DFT results

ωB97M-V/SMD//B3LYP-D4 with no outer waters run on uncharged aqueous species [ZrF2(OH)2(H2O)2], dist. oct., spin mult. 1 finished: Wiberg bond index (WBI) between Zr and F = 0.62, Wiberg bond order of the Zr–hydroxide bond = 0.90, zirconium–water Wiberg bond order (WBO) = 0.28